Task: estimate the PBEsol result for kappa-Al₂O₃ (biaxial ε_∥ = -2%, (001) plane).
Answer: electron effective mass 0.38 m_0

Q: What does rev-vdW-DF2 give for GeTiO₃ in P4mm (remark: doubtful)?
A: The electron effective mass is 1.21 m_0.

Q: What does PBEsol give for LuYAl₂O₆ in P4/mmm?
A: The electron effective mass is 0.45 m_0.

Task: estimate the PBEsol result for CoSbS in P2₁3 (biaxial ε_∥ = -0.8%, (001) plane).
Answer: electron effective mass 5.03 m_0

Q: What does PBE+D3(BJ) give for TiPI in P3m1?
A: The electron effective mass is 0.78 m_0.

Task: estimate the PBEsol result for BaSrTi2O6 in Imm2.
Answer: electron effective mass 0.62 m_0

Q: What does PBE+D3(BJ) give for SnSiO₄ in C2 (external pressure of 2 GPa)?
A: The electron effective mass is 0.57 m_0.

Task: estimate the LDA result for LiInO₂ in P6₃/mmc.
Answer: electron effective mass 0.32 m_0